RPBE run on W adatom on Si-terminated W5Si3-type W5Si3(101), surface atoms repositioned to the most stable arrangement identified in the cell of the ideal termination (remark: the same calculation in r2SCAN missed its lab check on pure metals' adatoms; its lowest form is W on Si's site plus Si adatom; a lower path may exist; uses lower magnetic states in which it wasn't relaxed) finished: diffusion barrier across [-1-11] measured from the lowest-energy metastable state on the pathway = 1.80 eV
RPBE run on Cu3Al (space group Pmmn), vacant aluminum site (VAl), with b the longer of the a and b axes (remark: the same calculation in r2SCAN missed its lab check on diffusion in compounds; its lowest form is Cu vacancy plus Cu on Al's site) finished: Em (∥ b) from the lowest metastable minimum on the path = 0.91 eV, energy of the saddle point for b-axis diffusion above the unreconstructed defect configuration = 0.83 eV, c-axis migration barrier = 3.72 eV, Q∥c (formation plus migration), stoichiometric crystal at 300 °C = 4.91 eV, c-direction migration barrier Em (reference: lowest metastable intermediate on the path) = 3.62 eV